When ordered Y2Si0.5Ge0.5S (No. 65) is calculated with DFT-r2SCAN, the E_f is -1.69 eV/atom. When Ga2Co3IrMn2 (No. 115) is calculated with BLYP (remark: doubtful: it includes the strain energy of another functional's geometry), the E_f is -0.16 eV/atom.